| formula | functional | spacing [Å] |
|---|---|---|
| interface between Sb(0001) and cubic perovskite-type KMgF3(110) | r2SCAN+rVV10 | 2.60 |
| interface between Ni(001) and ZrO2(001) (tetragonal zirconia type) | r2SCAN+rVV10 | 1.57 |
| interface between Au(111) and SnO2-ended cubic perovskite-type BaSnO3(001) | r2SCAN+rVV10 | 2.43 |
| interface between Pd(111) and Hf-ended orthorhombic perovskite-type SrHfO3(010) | r2SCAN+rVV10 | 2.13 |
| interface between Cu(111) and B-type pentoxide-type Nb2O5(111) | r2SCAN+rVV10 | 1.64 |
| interface between Pd(001) and C(111) (diamond type) | r2SCAN+rVV10 | 1.87 |
| interface between Ni(111) and delafossite-type CuAlO2(01−12) | r2SCAN+rVV10 | 2.00 |
| interface between Ir(001) and scheelite-type BaWO4(001) | r2SCAN+rVV10 | 2.06 |